{"compound": "Co4VGeO8", "space_group": "P1, triclinic", "method": "PBE+U", "net magnetic moment μ [Bohr magnetons per atom]": 0.93}
{"compound": "RuCoSi4", "space_group": "R-3m, rhombohedral", "system": "at 10 GPa", "method": "PET-OMat-S (machine-learned potential)", "V/N [Å³ per atom]": 13.3}
{"compound": "KIn2CAs", "space_group": "P4mm, tetragonal", "method": "PET-OMat-S (machine-learned potential)", "formation enthalpy [eV atom⁻¹]": 0.43}
{"compound": "PbZnS2", "space_group": "Cm, monoclinic", "system": "+1.5% biaxial strain in the (010) plane", "method": "PBE0@PBE", "calculated E_gap [eV]": 2.22}